Q: What does PET-OMAD-S (machine-learned potential) give for Ca4 Zn1 (I4/mmm)?
A: The lowest zone-center optical phonon frequency (negative if imaginary) is 65.36 cm-1.

Q: What does PBEsol give for Be7 Cd1 S5 Se3 (P3m1)?
A: The electron effective mass is 0.50 m0.